DFT results

Task: estimate the PBE result for Hf3Ni2Si3 [Cmcm].
Answer: density of states within about 0.4 eV of the Fermi level 0.489 states/eV per atom

Task: estimate the r2SCAN result for Mo2S8VW [P3m1].
Answer: calculated band gap 0.00 eV